First-principles data

According to scalar-relativistic r2SCAN, a free pair of neutral lithium and rhenium atoms (lowest electronic state found, head-on collision, by centre-of-mass energy) (remark: not checked against measurements) has a distance of closest approach (at 300 eV) of 0.534 Å, a distance of closest approach (at 1000 eV) of 0.3502 Å and a distance of closest approach (at 3000 eV) of 0.2198 Å.